Computed values

Compound	Symmetry	System	Method	Remark	Net spin moment of the cell [μB]	Largest spin moment on one atom [μB]
Al$_3$As$_2$GaSb$_2$	Pm	neutral vacancy on the Al sublattice ($\mathrm{V_{Al}}$) (site 3 of 3), 32 atoms per supercell	HSEsol	doubtful: the moment doesn't fit the electron count, so bands are partly filled on this k-mesh	1.75	0.265